Computed values

| compound | system | functional | remark | calculated mean energy of the majority-spin Mn d level in the gap relative to the VBM [eV] | calculated minimum energy of the spin-majority Mn d level in the band gap, measured from the valence band maximum [eV] | calculated upper band edge of the in-gap Mn d level (majority spin) above the VB edge [eV] | percent occupancy of the majority-spin Mn d level in the forbidden gap [%] | share on Mn of the majority-spin Mn d level in the gap [%] |
|---|---|---|---|---|---|---|---|---|
| Mn-substituted 3C-SiC (F-43m) at a doping level of 1.5×10²¹ atoms/cm³ (3.12% of C lattice positions) | periodic array of neutral dopants, undoped r2SCAN lattice, site symmetry m, no SOC | TASK on r²SCAN geometries | not checked against measurements; another form is close in energy, and other methods may prefer it | 0.50 | -0.62 | 1.12 | 100 | 61 |